Computed values

GaMg4PbPt2 in P-6m2, #187 (on the lattice of Mg4Pt2GaGe) was studied in LAK, where its optical reflectivity at a wavelength of 589 nm equals 47.87 %, its 589 nm refractive index equals 3.471, its extinction coefficient κ (λ = 589 nm) equals 2.577, its 193 nm refractive index equals 1.286 and its extinction coefficient κ (λ = 193 nm) equals 1.744. Within AM05, GaNOZn in Pca2_1, #29 (remark: doubtful) is found to have an optical reflectivity at a wavelength of 589 nm of 16.01 % and an extinction coefficient κ (λ = 589 nm) of 0.254. Within r²SCAN, Co8Ta2TiW in P-4m2, #115 (remark: doubtful: two programs disagree under PBEsol) is found to have an optical reflectivity at a wavelength of 589 nm of 59.03 %, an extinction coefficient κ (λ = 589 nm) of 3.701 and an extinction coefficient κ (λ = 193 nm) of 2.345. AlCuW in I4mm, #107 was studied in r²SCAN, where its optical reflectivity at a wavelength of 589 nm equals 51.08 %, its extinction coefficient κ (λ = 589 nm) equals 2.797 and its 193 nm refractive index equals 1.556. Ru2BiO6 in P-31m (+1% biaxial strain in the (0001) plane) was studied in PBEsol, where its optical reflectivity at a wavelength of 589 nm equals 21.17 %, its 589 nm refractive index equals 2.532, its extinction coefficient κ (λ = 589 nm) equals 0.612, its 193 nm refractive index equals 1.913 and its extinction coefficient κ (λ = 193 nm) equals 1.563. Within r²SCAN, CaMg6Pd in P4/mmm, #123 is found to have an optical reflectivity at a wavelength of 589 nm of 75.55 %, a 589 nm refractive index of 1.060, an extinction coefficient κ (λ = 589 nm) of 3.618, a 193 nm refractive index of 0.405 and an extinction coefficient κ (λ = 193 nm) of 1.296. L12 titanium trialuminide in Pm-3m, #221 (+1.5% biaxial strain in the (001) plane, other dimensions held) was studied in WC, where its optical reflectivity at a wavelength of 589 nm equals 52.32 %, its 589 nm refractive index equals 3.241, its extinction coefficient κ (λ = 589 nm) equals 3.034, its 193 nm refractive index equals 0.611 and its extinction coefficient κ (λ = 193 nm) equals 2.978. In experiments on unstrained P (white (yellow), I-43m), the refractive index is 2.144. rhombohedral phosphorus (-1% biaxial strain in the (0001) plane) was studied in MS-B86bl, where its optical reflectivity at a wavelength of 589 nm equals 59.52 %, its 589 nm refractive index equals 4.892, its extinction coefficient κ (λ = 589 nm) equals 3.691, its 193 nm refractive index equals 1.360 and its extinction coefficient κ (λ = 193 nm) equals 3.325.